Simulation summary

gas-phase ion-pair formation e⁻ + YCl3(SMe2) → YCl3⁻ + Me2S⁺ + e⁻ by CCSD(T)//ωB97X-D3(BJ) (remark: not checked against measurements) -> thermochemical threshold Eth(0 K) 8.38 eV
bare (0001) facet of β-phase Si3N4, band of the C-H stretch of CH3 bonded to N (the higher in wavenumber of 2 such; one mode per cell) at the reacting site after the step SiMe3(NMe2) → SiMe3* + NMe2*, 1.5 nm² cell by PBEsol (remark: not checked against measurements; the product may have lower forms; rough, from few k-points) -> in-plane IR intensity per cell (x + y) 12 km/mol
Ru(0001) (clean), band of the symmetric Ru-O stretch of O bonded to C and three Ru (mixed with the motion of the slab's own bonds; skeletal bend at Ru bonded to O and 9 Ru; one mode per cell) at the reacting site before the step OMe* → H2C=O* + H* (earlier: OMe is adsorbed alone), 1.0 nm² cell by PBEsol -> mean length of the bonds involved in the stretch 2.136 Å
the reaction Ni(Me-amd)* → Ni(CH3NC(CH3)NCH2)* + H* on Al-terminated NiAl(100), Me-amd: N,N'-dimethylacetamidinate by r²SCAN+rVV10//rev-vdW-DF2 (remark: the same calculation in rev-vdW-DF2 missed its lab check; the barrier may be too low, as DFT didn't follow the whole path) -> reaction barrier measured from the adsorbed reactant 0.50 eV
hexagonal SiC (P6_3mc), Si-site Sc impurity at the basal 90° Shockley partial dislocation with C core, 4H polytype, Burgers vector 1/3⟨1-100⟩, line along ⟨11-20⟩, glide plane (0001), core structure: glide set, with the single-period reconstruction, one defect per 12.3 Å of line by HSE06 on r²SCAN geometries (remark: not checked against measurements) -> ground-state charge of the core-segregated defect with EF at the middle of the band gap -1 e, ground-state charge of the defect in bulk material away from the dislocation, EF at the middle of the band gap -1 e, core-site defect level (0/-1) above bulk Ev 1.30 eV, 0/-1 charge-state transition energy in the bulk crystal, away from the dislocation, referenced to the bulk valence band edge 0.38 eV
cubic Y2O3 (Ia-3), substitutional aluminum impurity at the yttrium site, charge +1, spin 1/2, on the Y site with 6 O at a mean 2.28 Å, about C1 symmetry, nucleus: Y with 6 O at 2.21 to 2.35 Å, 2.32 Å from the atom with the most spin by PBEsol on HSE06 geometries (remark: the isotropic part lacks core polarization) -> isotropic HFCC of ⁸⁹Y 4.42 MHz, ⁸⁹Y uniaxial hyperfine constant (A∥ − a_iso)/2 -0.11 MHz
P on Ru's site in amorphous Ru50Ta50, mean over sites by PBEsol on r²SCAN geometries (remark: not checked against measurements; a learned potential made the glass; only 2 sites gave a value) -> energy of substitution with P and Ru chemical potentials taken from the bulk elements -1.30 eV
amorphous indium-zinc oxide (1:2 In:Zn), Zn atom (neighbours O at 1.94, 2.02, 2.05 and 2.23 Å; H at 1.66 Å; nearest metal In at 2.90 Å; 1.66 Å from the defect) at an O vacancy holding two H (charge 0; as two H on metals; the missing O was bonded to 2 In and 1 Zn; nearest metals Zn at 1.8 Å, In at 1.9 Å, In at 2.4 Å, In at 3.1 Å and Zn at 3.6 Å) by LAK on r²SCAN geometries (remark: such values missed their lab check; a learned potential made the glass) -> ⁶⁷Zn quadrupolar coupling constant C_Q -8.5 MHz, asymmetry parameter η of the electric field gradient tensor 0.72
freestanding ZrO2 membrane with (001) faces and 6 cation layers, derived from the monoclinic P21/c polymorph, 2×1 cell, bare, doped with 2 Gd for Zr and 1 O vacancy per 54 Å² cell, dopants in the outermost cation layer by r²SCAN+rVV10 (remark: not checked against measurements; the k-mesh can miss a band edge; 4f levels left out) -> vacuum level on the side nearer the dopants minus the valence band edge energy 6.61 eV, ionization potential on the side away from the dopants 7.84 eV, electron affinity of the surface near the dopants 2.62 eV, electron affinity of the far surface 3.85 eV, theoretical energy gap (counting any surface states) 3.99 eV
hexagonal La2O3, substitutional nitrogen impurity at the oxygen site, net spin 0 μB at charge +7 and 1 μB at charge +6, in a metastable form at charge +7 by r2SCAN (remark: it has rearranged away from the named sites; one charge is never the lowest (negative U); an unsure charge correction; one charge would lose its carrier to a band; such energies were too low in their lab check) -> photon energy of vertical emission on electron capture at charge +7, if radiative 3.50 eV
(Be, Si) co-doped layered hexagonal AlN with 8.33% Be and 8.33% Si on the cation sites, layers held flat, stress-free, one quasi-random Al40Be4Si4N48 cell by HSE06 on r²SCAN+rVV10 geometries (remark: not checked against measurements) -> valence band edge relative to the wurtzite VBM, with levels aligned at the anions 1.05 eV, shift of the conduction band minimum from its wurtzite-phase value, referenced to the anions 0.23 eV
Ir(hfac)(CO)2* → Ir(hfac)(CO)* + CO* on Ir(111) + 11.2 Al/nm², 1.61 nm² cell, hfac: hexafluoroacetylacetonate by r²SCAN+rVV10//rev-vdW-DF2 (remark: the same calculation in rev-vdW-DF2 missed its lab check on clean surfaces' barriers; the surface itself rearranges; the search may have missed a lower arrangement of the layer; it binds differently on the clean surface) -> difference in gas-referenced transition-state energy between the covered and clean surfaces (covered − clean) -2.21 eV